DFT results

compound & symmetry & case & theory & remark & result \\
\hline
AuAg2 & I41/amd & neutral Ag-on-Au antisite, 24-atom cell & r2SCAN+SOC & - & electronic DOS in a window of about ±0.4 eV centered on the Fermi energy 0.290 states/eV per atom \\
Mg$_{2}$Sc$_{3}$Pd$_{3}$ & P6$_{3}$/mcm & - & HSE & - & electronic DOS in a window of about ±0.4 eV centered on the Fermi energy 0.607 states/eV per atom \\
CoSe & P$\bar{3}$m1 & neutral hydrogen at an interstitial site, calculated in a cell of 36 atoms & r²SCAN & - & electronic DOS in a window of about ±0.4 eV centered on the Fermi energy 0.902 states/eV per atom \\
ZrTeS$_{4}$ & P2/m & two-dimensional (2D) nanosheet, 3 monolayers & r2SCAN+D3(BJ) & - & conduction band minimum below the vacuum level 4.83 eV \\
hexagonal WC & P-6m2 & Zr substituting for W, 1 in 18 & MS-PBEl & - & electronic DOS in a window of about ±0.4 eV centered on the Fermi energy 0.252 states/eV per atom \\
SrCaGa$_{4}$O$_{8}$ & Imm2 & neutral calcium self-interstitial, 28-atom simulation cell, with respect to the elemental phases & HSE & - & defect formation energy -0.28 eV \\
HfZrSn2S8 & I-4m2 & (100) surface, 8.3 Å film & HSE & - & calculated energy band gap 1.45 eV \\
Ti$_{5}$Ni$_{4}$P$_{4}$ & P$\bar{1}$ & cobalt substitutional on nickel, 1 out of 8 & BLYP & doubtful: it includes the strain energy of another functional's geometry & ΔE$_{sub}$ 0.17 eV \\
GeS2 & Fdd2 & Br substituting for S (site 1 of 3), 1 in 24 & r²SCAN & - & net μ$_{spin}$ per cell 1 μB; maximum local spin moment 0.221 μB \\
CeCoSb2 & P4/nmm & (100) surface, 4.3 Å film & r²SCAN & - & calculated energy band gap 0.00 eV \\
TiMo$_{3}$Si$_{2}$C$_{6}$ & P3m1 & niobium substitutional on titanium, 1 out of 4 & r²SCAN & - & lattice constant a 3.160 Å; lattice constant c 16.69 Å; average distance from the dopant site to its 4 nearest neighbors 2.041 Å; volume change per atom 0.327 % \\
Pd3In7 & Im-3m & - & SOGGA & - & electronic DOS in a window of about ±0.4 eV centered on the Fermi energy 0.234 states/eV per atom \\